First-principles data

Formula & System & Theory & Remark & Result \\
\hline
the reaction Al(CH3)3Cl* + RuCl(CO)3* → Ru(CH3)Cl(CO)3* + Al(CH3)2Cl* on Ru(0001) & - & harmonic transition-state theory on optB88-vdW//rev-vdW-DF2 & the same calculation in rev-vdW-DF2 missed its lab check on barriers; a bond is so stretched that an adsorbate may be little more than its pieces; close to its periodic image, so may depend on the cell's size; the barrier may be far too high, as the path may not begin at the reactant's lowest pose; the path may not begin at the reactant's pose; only an estimate, as no saddle converged & log10 of the forward rate coefficient in s⁻¹ per surface site at 200 °C, for unit coverages of the reactants -9.0; log10 of the forward rate coefficient in s⁻¹ per surface site at 300 °C, for unit coverages of the reactants -4.9; log10 of the forward rate coefficient in s⁻¹ per surface site at 400 °C, for unit coverages of the reactants -2.0 \\
the reaction Al(N(CH3)2)2F* → Al(N(CH3)2)2* + F* on Al/Co-terminated CoAl(110) & - & harmonic transition-state theory on RPBE//rev-vdW-DF2 & - & log10 of the forward rate constant in s⁻¹ at 200 °C 4.6; log10 of the forward rate constant in s⁻¹ at 300 °C 6.3; log10 of the forward rate constant in s⁻¹ at 400 °C 7.5; log10(k$_{rev}$/s⁻¹) at 300 °C, per site at unit coverages 13.1; log10 of the reactive sticking coefficient at 300 °C -4.6 \\
Al(CH₃)Cl₂* fragmentation step giving AlCl₂* + CH₃* on an Rh(111) slab & - & harmonic transition-state theory on r²SCAN+rVV10//rev-vdW-DF2 & the same calculation in rev-vdW-DF2 missed its lab check on barriers; the slab's lower magnetic state isn't used & log10 of the forward rate constant in s⁻¹ at 200 °C 11.7; log10 of the forward rate constant in s⁻¹ at 300 °C 11.7; log10 of the forward rate constant in s⁻¹ at 400 °C 11.7; log10(k$_{rev}$/s⁻¹) at 300 °C, per site at unit coverages 10.1; log10 of the reactive sticking coefficient at 300 °C 0.0 \\
SiH$_{2}$I$_{2}$* dissociation into SiH$_{2}$I* and I* on the Si-terminated (112) surface of tetragonal MoSi$_{2}$ with 12.1 preadsorbed O atoms per nm² & 1.24 nm² cell & harmonic transition-state theory on rev-vdW-DF2 & this method missed its lab check on clean surfaces' barriers; the surface itself rearranges; the layer has a lower arrangement that the search missed; the barrier may be too high, as the path starts above the reactants' lowest state; the layer rearranges into a higher form than its reference, and a lower one may exist; may include a further rebuilding of the surface & log10 of the forward rate constant in s⁻¹ at 200 °C -24.8; log10 of the forward rate constant in s⁻¹ at 300 °C -18.3; log10 of the forward rate constant in s⁻¹ at 400 °C -13.7; log10(k$_{rev}$/s⁻¹) at 300 °C, per site at unit coverages -20.1 \\
SiH$_{2}$Cl_ad → SiHCl_ad + H_ad on the (010) facet of ScSi terminated by both Sc and Si (axis lengths c < a < b) & - & harmonic transition-state theory on rev-vdW-DF2 & this method missed its lab check on barriers; no saddle, as the path falls straight to the products & log10 of the forward rate constant in s⁻¹ at 200 °C 11.8; log10 of the forward rate constant in s⁻¹ at 300 °C 11.8; log10 of the forward rate constant in s⁻¹ at 400 °C 11.8; log10(k$_{rev}$/s⁻¹) at 300 °C, per site at unit coverages 12.4 \\
CH$_{3}$CCHC(CH)O + O → CH$_{3}$CCHC(C)O + OH reaction with all species adsorbed on Mo(321) & - & harmonic transition-state theory on rev-vdW-DF2 & this method missed its lab check on barriers & log10 of the forward rate coefficient in s⁻¹ per surface site at 200 °C, for unit coverages of the reactants 1.6; log10 of the forward rate coefficient in s⁻¹ per surface site at 300 °C, for unit coverages of the reactants 3.6; log10 of the forward rate coefficient in s⁻¹ per surface site at 400 °C, for unit coverages of the reactants 5.0; log10(k$_{rev}$/s⁻¹) at 300 °C, per site at unit coverages 4.8 \\
reaction ScCp2Cl* → Sc(cyclo[CCHCHCHCH])CpCl* + H* on Al/Sc-terminated Al3Sc(111) & - & harmonic transition-state theory on optB88-vdW//rev-vdW-DF2 & the same calculation in rev-vdW-DF2 missed its lab check on barriers & log10 of the forward rate constant in s⁻¹ at 200 °C 7.0; log10 of the forward rate constant in s⁻¹ at 300 °C 7.9; log10 of the forward rate constant in s⁻¹ at 400 °C 8.6; log10(k$_{rev}$/s⁻¹) at 300 °C, per site at unit coverages -0.2; log10 of the reactive sticking coefficient at 300 °C 0.0 \\
the reaction AlH3Cl* → AlH3* + Cl* on Al-terminated θ-CuAl2(001) & - & harmonic transition-state theory on RPBE//rev-vdW-DF2 & - & log10 of the forward rate constant in s⁻¹ at 200 °C 10.1; log10 of the forward rate constant in s⁻¹ at 300 °C 10.7; log10 of the forward rate constant in s⁻¹ at 400 °C 11.1; log10(k$_{rev}$/s⁻¹) at 300 °C, per site at unit coverages 10.1 \\
CHNH$_{2}$* → CHNH* + H* on the Si-terminated C54-TiSi$_{2}$(111) surface & - & harmonic transition-state theory on r²SCAN+rVV10//rev-vdW-DF2 & the same calculation in rev-vdW-DF2 missed its lab check on barriers & log10 of the forward rate constant in s⁻¹ at 200 °C 2.9; log10 of the forward rate constant in s⁻¹ at 300 °C 4.6; log10 of the forward rate constant in s⁻¹ at 400 °C 5.9; log10(k$_{rev}$/s⁻¹) at 300 °C, per site at unit coverages -0.2 \\
decomposition of *CNH$_{2}$ to *NH$_{2}$ and *C over IrSi(011) with Si termination (axis convention b < a < c) & - & harmonic transition-state theory on rev-vdW-DF2 & this method missed its lab check on barriers & log10 of the forward rate constant in s⁻¹ at 200 °C -0.6; log10 of the forward rate constant in s⁻¹ at 300 °C 1.8; log10 of the forward rate constant in s⁻¹ at 400 °C 3.4; log10(k$_{rev}$/s⁻¹) at 300 °C, per site at unit coverages 5.3 \\
reaction SiF* → F* + Si* on Si-terminated MnP-type RhSi(011) (axes b < a < c) & - & harmonic transition-state theory on rev-vdW-DF2 & this method missed its lab check on barriers & log10 of the forward rate constant in s⁻¹ at 200 °C 6.1; log10 of the forward rate constant in s⁻¹ at 300 °C 7.3; log10 of the forward rate constant in s⁻¹ at 400 °C 8.1; log10(k$_{rev}$/s⁻¹) at 300 °C, per site at unit coverages 4.5 \\
CH$_{2}$ + O → CH + OH reaction with all species adsorbed on Ir(111) & - & harmonic transition-state theory on RPBE//rev-vdW-DF2 & - & log10 of the forward rate coefficient in s⁻¹ per surface site at 200 °C, for unit coverages of the reactants 1.2; log10 of the forward rate coefficient in s⁻¹ per surface site at 300 °C, for unit coverages of the reactants 3.3; log10 of the forward rate coefficient in s⁻¹ per surface site at 400 °C, for unit coverages of the reactants 4.8; log10(k$_{rev}$/s⁻¹) at 300 °C, per site at unit coverages -0.7 \\
NCHO(a) → NCO(a) + H(a) on the Cu(111) facet & - & harmonic transition-state theory on optB88-vdW//rev-vdW-DF2 & the same calculation in rev-vdW-DF2 missed its lab check on barriers & log10 of the forward rate constant in s⁻¹ at 200 °C 4.2; log10 of the forward rate constant in s⁻¹ at 300 °C 5.9; log10 of the forward rate constant in s⁻¹ at 400 °C 7.1; log10(k$_{rev}$/s⁻¹) at 300 °C, per site at unit coverages 0.4 \\
cleavage of one Al–Cl bond of Al(acac)Cl$_{2}$* to yield Al(acac)Cl* and Cl* on the Al/Ni-terminated (110) surface of NiAl & acac: acetylacetonate & harmonic transition-state theory on r²SCAN+rVV10//rev-vdW-DF2 & the same calculation in rev-vdW-DF2 missed its lab check on barriers & log10 of the forward rate constant in s⁻¹ at 200 °C 12.6; log10 of the forward rate constant in s⁻¹ at 300 °C 12.6; log10 of the forward rate constant in s⁻¹ at 400 °C 12.7; log10(k$_{rev}$/s⁻¹) at 300 °C, per site at unit coverages 10.2; log10 of the reactive sticking coefficient at 300 °C 0.0 \\